Calculated properties

orthorhombic Ba4Pt (Cmce)
functional: r2SCAN+rVV10
nearest-neighbour bond length d(Ba–Pt): 3.07 Å